Calculated properties

Formula; Space group; Theory; Remark; Result; experimental value
Rh2Pd3Pt3; Immm; r2SCAN; -; "μ0M 0.45 T; spin polarization of the density of states at the Fermi level 1 %"; -
Na2SrZn2O4; C2/m; r2SCAN; -; formation energy per atom -1.85 eV/atom; -
Tl2SbSe3; C2/m; r2SCAN+rVV10; -; "Tl 6s projected DOS at the Fermi level (states/eV per Tl atom) 0.016; Tl 6p projected DOS at the Fermi level (states/eV per Tl atom) 0.007; Sb 5s projected DOS at the Fermi level (states/eV per Sb atom) 0.015; Sb 5p projected DOS at the Fermi level (states/eV per Sb atom) 0.004; Se 4p projected DOS at the Fermi level (states/eV per Se atom) 0.035"; -
Cs5Eu2F13; C2/m; r2SCAN; -; "μ0M 0.25 T; spin polarization of the density of states at the Fermi level 99 %"; -
CsRbAu4P2; I-4m2; r2SCAN+rVV10 shifted to the HSE06 gap; -; "long-wavelength refractive index 3.02; ε∞ 9.11; refractive index at 589 nm 4.59; double refraction at long wavelengths 0.443; birefringence (λ = 589 nm) 2.270; optical absorption edge at 1 μm⁻¹ (direct transitions only) 1.44 eV"; -
BiGe5Te4; I4/mmm; r2SCAN+rVV10; -; "spectral width of the indefinite-permittivity range 0.00 eV; average imaginary part of the interband relative permittivity (800–2500 nm) 109"; -
Pd2Pt3Cu; P-3m1; r2SCAN; -; bulk modulus K 216 GPa; -
Ag2NiGeS4; P1; r2SCAN; -; "elastic tensor component C11 76.2 GPa; elastic tensor component C12 59.8 GPa; elastic tensor component C13 56.7 GPa; elastic tensor component C22 85.7 GPa; elastic tensor component C23 58.4 GPa; elastic tensor component C33 77.5 GPa"; -
InAl2SnS6; C2/c; HSE06; -; calculated band gap with SOC 0.00 eV; -
La3Pd3Ga8; Immm; r2SCAN; -; "ε2^inter(0.5 eV) 32; ε2^inter(0.75 eV) 29; ε2^inter(1 eV) 33; ε2^inter(1.25 eV) 32; ε2^inter(1.5 eV) 33; ε2^inter(2 eV) 30"; -
orthorhombic sodium hydroxide; -; r2SCAN+rVV10; elastically unstable; volumetric mass density 2.17 g/cm³; density = 2.03 g/cm³
Mg2ScUO6; R3; r2SCAN+U; -; "opposite-spin valence band edge below the VBM 1.20 eV; opposite-spin CBM relative to the overall CBM 0.21 eV"; -